* Ba$_{3}$CaPd$_{8}$ [R3m]: r²SCAN average imaginary part of the interband relative permittivity (800–2500 nm) 21
* LaMgIrIn3 [Pmma]: r²SCAN average imaginary part of the interband relative permittivity (800–2500 nm) 22
* TaV$_{2}$Ru$_{3}$ [P4/mmm]: r²SCAN average imaginary part of the interband relative permittivity (800–2500 nm) 45
* Mg$_{2}$Ir$_{5}$InB$_{2}$ [P4/mbm]: r²SCAN average imaginary part of the interband relative permittivity (800–2500 nm) 23
* LaRh$_{2}$Zn$_{2}$B [P4/mmm]: r²SCAN average imaginary part of the interband relative permittivity (800–2500 nm) 33
* Pd6AuZn [P4/mmm]: r²SCAN average imaginary part of the interband relative permittivity (800–2500 nm) 37
* Ta2NbAl [P4/mmm]: r²SCAN average imaginary part of the interband relative permittivity (800–2500 nm) 39
* Hf$_{4}$TaRu$_{5}$ [P4/mmm]: r²SCAN average imaginary part of the interband relative permittivity (800–2500 nm) 31
* La2PdSn2 [C2/m]: r²SCAN average imaginary part of the interband relative permittivity (800–2500 nm) 23
* Zr$_{2}$AuGa$_{2}$ [P4/mbm]: r²SCAN average imaginary part of the interband relative permittivity (800–2500 nm) 28
* Sc$_{3}$Co$_{2}$Si$_{4}$ [C2/m]: r²SCAN average imaginary part of the interband relative permittivity (800–2500 nm) 31
* BaRhBN [P4/nmm]: r²SCAN average imaginary part of the interband relative permittivity (800–2500 nm) 7.8
* HoSe$_{2}$ [P4/nmm]: r²SCAN average imaginary part of the interband relative permittivity (800–2500 nm) 0.82
* Sc$_{2}$TiRu$_{2}$ [Cmmm]: r²SCAN average imaginary part of the interband relative permittivity (800–2500 nm) 18
* Ba$_{4}$HfNb$_{9}$O$_{18}$ [P4/mmm]: r²SCAN average imaginary part of the interband relative permittivity (800–2500 nm) 7.1
* TmRu$_{2}$Si$_{2}$ [I4/mmm]: r²SCAN average imaginary part of the interband relative permittivity (800–2500 nm) 23